First-principles data

Formula  Symmetry  Method  Result
Ba2SrZn3O6  C2  rigid-ion Morse (force field)  transverse acoustic velocity vT in polycrystalline form 2.291 km s⁻¹; Debye temperature (elastic) 300.9 K
MgTiIrTl  F-43m  PBEsol  hole effective mass mh* harmonically averaged over directions 0.626 mₑ; Hill shear modulus 18.93 GPa; Young's modulus (Voigt–Reuss–Hill average) 54.41 GPa; stiffness matrix element C11 147.0 GPa; stiffness matrix element C12 141.5 GPa
ordered Mg0.2Cd0.8S0.6Te0.4  I-4m2  r²SCAN  heat of formation -0.79 eV/atom
MgZr3N4  I4/mmm  HSE06  V/N 11.5 Å^3/atom